With transition-state theory on optB88-vdW//r2SCAN+rVV10 (no better than guessing on published processes), we obtain for the initial uptake of trimethylaluminium after the inhibitor aniline (100 Pa; a full layer wherever it stays) on bare W(110) vs. a-SiO2 (4.1 OH/nm²) (precursor pressure at the surface 10 Pa) (remark: r2SCAN+rVV10 missed its lab check on sticking probabilities; first steps on ideal surfaces, not a film's selectivity; one patch of a glass that a learned potential made; the limits are for a further step that takes 1 s or no time; the slab has a lower form; this approach missed its lab check on selectivity; uptake on W(110) is rough) a lower limit of log10 of the uptake rate on W(110) over that on SiO2 (150 °C) of -3.1, a lower limit of log10 of the uptake rate on W(110) over that on SiO2 (250 °C) of -6.2, a lower limit of log10 of the uptake rate on W(110) over that on SiO2 (350 °C) of -8.3, a upper limit of log10 of the uptake rate on W(110) over that on SiO2 (150 °C) of 0.0, a upper limit of log10 of the uptake rate on W(110) over that on SiO2 (250 °C) of 0.0 and a upper limit of log10 of the uptake rate on W(110) over that on SiO2 (350 °C) of 0.0.